Simulation summary

Calculations on the reaction [C2H3O2]* + RuCpEt(CO)2 → [C2H3O2]Ru(C5H5)Et(CO)* + CO (RuCpEt(CO)2 = dicarbonyl(cyclopentadienyl)(ethyl)ruthenium) at a full inhibitor layer of acetic acid (bound by AcOH + OH* → C2H3O2* + H2O; 3.4 per nm²), less one molecule per cell, on amorphous SiO$_{2}$ surface with an OH density of 4.1 nm⁻² (1.45 nm² of surface per supercell) with ωB97M-V//r2SCAN+rVV10 (remark: not checked against measurements; an unconfirmed saddle; one patch of a glass that a learned potential made; the slab has a lower form) yield a transition-state energy (relative to the separated reactants) of 1.86 eV and an activation barrier (from the adsorbed state) of 2.66 eV.
Calculations on the reaction SiH(NMe2)3 → SiH(NMe2)2* + NMe2* (SiH(NMe2)3 = tris(dimethylamino)silane) at a full inhibitor layer of butanethiol (bound by BuSH → C4H9S* + ½ H2; 6.1 per nm²), less one molecule per cell, on W(110) (clean surface) (1.48 nm² of surface per supercell) with rev-vdW-DF2//r2SCAN+rVV10 (remark: not checked against measurements; from a constrained structure, not a true saddle; the inhibitors move aside, over an unknown barrier; the reference layer relaxed to a lower form) yield a transition-state energy (relative to the separated reactants) of 4.27 eV, an activation barrier (from the adsorbed state) of 4.76 eV and a shift of the transition-state energy by the inhibitor (inhibited less uninhibited surface, each at its best site) of 6.00 eV.
With HSE06-D3(BJ)//r2SCAN+rVV10, we obtain for the reaction [C6H6N]* + Ru(EtCp)2 → EtCp* + [C6H6N]Ru(EtCp) (Ru(EtCp)2 = bis(ethylcyclopentadienyl)ruthenium) at a full inhibitor layer of aniline (bound by aniline + OH* → C6H6N* + H2O; 2.7 per nm²) on OH-terminated a-MoO$_{3}$ (4.1 OH/nm²) as a model for molybdenum native oxide (1.46 nm² of surface per supercell) (remark: not checked against measurements; a structure isn't fully relaxed; from a constrained structure, not a true saddle; one patch of a glass that a learned potential made) a transition-state energy (relative to the separated reactants) of 1.17 eV and an activation barrier (from the adsorbed state) of 2.21 eV.
Calculations on the reaction [C2H4S2]H* + HfCl4 → [C2H4S2]HfCl3* + HCl at a full inhibitor layer of 1,2-ethanedithiol (bound by ethanedithiol → C2H5S2* + ½ H2; 6.1 per nm²), less one molecule per cell, on Cu(111) (clean surface) (1.48 nm² of surface per supercell) with r2SCAN+rVV10 (remark: not checked against measurements; from a constrained structure, not a true saddle; the products lie above the transition state; the reference layer relaxed to a lower form) yield a transition-state energy (relative to the separated reactants) of -0.32 eV.
With r2SCAN+rVV10, we obtain for the reaction HfCl4 → HfCl4* (between the inhibitors) at a full inhibitor layer of aniline (bound by aniline → aniline*; 3.3 per nm²), less one molecule per cell, on amorphous HfO$_{2}$ with 6.7 × 10¹⁴ F atoms/cm² (1.19 nm² of surface per supercell) (remark: not checked against measurements; a lower path may exist; one patch of a glass that a learned potential made; the slab has a lower form; the top may be a constrained point on the way into the layer) a transition-state energy (relative to the separated reactants) of -0.72 eV and an activation barrier (from the adsorbed state) of 0.66 eV.
Calculations on the reaction ZrCp(NMe2)3 → Zr(C5H5)(NMe2)2* + NMe2* (ZrCp(NMe2)3 = (cyclopentadienyl)tris(dimethylamido)zirconium) at a full inhibitor layer of butanethiol (bound by BuSH → C4H9S* + ½ H2; 5.6 per nm²), less one molecule per cell, on clean TiN(100) (1.78 nm² of surface per supercell) with r2SCAN+rVV10 (remark: not checked against measurements; from a constrained structure, not a true saddle; the inhibitors move aside, over an unknown barrier; the reference layer relaxed to a lower form) yield a transition-state energy (relative to the separated reactants) of 4.77 eV and a shift of the transition-state energy by the inhibitor (inhibited less uninhibited surface, each at its best site) of 6.41 eV.
With optB88-vdW//r2SCAN+rVV10, we obtain for the reaction Ru(tmm)(CO)3 → Ru(tmm)(CO)2* + CO (Ru(tmm)(CO)3 = tricarbonyl(trimethylenemethane)ruthenium) at a full inhibitor layer of ethanol (bound by EtOH + OH* → C2H5O* + H2O; 5.7 per nm²) on wurtzite-structure (B4) CoO(0001) with 5.7 bridging OH per nm², standing in for the native oxide of cobalt (1.40 nm² of surface per supercell) (remark: not checked against measurements; from a constrained structure, not a true saddle; the inhibitors move aside, over an unknown barrier; this method nearly closes the oxide's gap) a transition-state energy (relative to the separated reactants) of 3.51 eV, an activation barrier (from the adsorbed state) of 4.01 eV and a shift of the transition-state energy by the inhibitor (inhibited less uninhibited surface, each at its best site) of 2.88 eV.
Calculations on the reaction F* + MoCl5 → Cl* + MoFCl4 on amorphous Al$_{2}$O$_{3}$ with 7.2 × 10¹⁴ F atoms/cm² (1.11 nm² of surface per supercell) with optB88-vdW//r2SCAN+rVV10 (remark: r2SCAN+rVV10 missed its lab check on barriers; one patch of a glass that a learned potential made; other bonds change too; the slab has a lower form) yield a transition-state energy (relative to the separated reactants) of -1.28 eV.
Calculations on the reaction N-H* + Ru(PhEt)(Et-chd) → N-Ru(Et-chd)(PhEt·H)* (Ru(PhEt)(Et-chd) = (1-ethyl-1,4-cyclohexadiene)(ethylbenzene)ruthenium) on amorphous Si$_{3}$N$_{4}$ with 4.3 × 10¹⁴ F/cm² and 4.3 × 10¹⁴ NH/cm² (1.16 nm² of surface per supercell) with optB88-vdW//r2SCAN+rVV10 (remark: r2SCAN+rVV10 missed its lab check on barriers; a higher saddle may lie on the way; a lower path may exist; its edge-sharing tetrahedra may be unusually reactive; one patch of a glass that a learned potential made; the slab has a lower form) yield a transition-state energy (relative to the separated reactants) of 1.01 eV.
With r2SCAN+rVV10, we obtain for the reaction O-[C3H9Si]* + Hf(NMe2)4 → O-Hf(NMe2)3* + [C3H9Si]NMe2 (Hf(NMe2)4 = tetrakis(dimethylamido)hafnium) at a full inhibitor layer of (dimethylamino)trimethylsilane (bound by SiMe3(NMe2) + H* → SiC3H9* + C2H7N; 3.4 per nm²) on (OH + H)/Si(100)-(2×1) (1 OH and 1 H per dimer, all OH on the same side of the row) (1.18 nm² of surface per supercell) (remark: not checked against measurements; from a constrained structure, not a true saddle) a transition-state energy (relative to the separated reactants) of 3.73 eV and an activation barrier (from the adsorbed state) of 4.31 eV.
Calculations on the reaction [C6H5N]H* + Ru(EtCp)2 → [C6H5N]Ru(EtCp)* + EtCpH (Ru(EtCp)2 = bis(ethylcyclopentadienyl)ruthenium) at a full inhibitor layer of aniline (bound by aniline → C6H6N* + ½ H2; 3.3 per nm²) on Ru(10$\bar{1}$0) (clean surface) (0.92 nm² of surface per supercell) with r2SCAN+rVV10 (remark: not checked against measurements; a spectator ligand has slipped on or left its metal; an unconfirmed saddle; r2SCAN+rVV10's magnetism here may be an artefact) yield a transition-state energy (relative to the separated reactants) of 2.42 eV.
Calculations on the reaction Ru(tmm)(CO)3 → C7H5O3Ru* + H* (by C-H scission; Ru(tmm)(CO)3 = tricarbonyl(trimethylenemethane)ruthenium) on clean NiAl(110) (0.92 nm² of surface per supercell) with optB88-vdW//r2SCAN+rVV10 (remark: r2SCAN+rVV10 missed its lab check on barriers; a higher saddle may lie on the way) yield a transition-state energy (relative to the separated reactants) of -0.20 eV.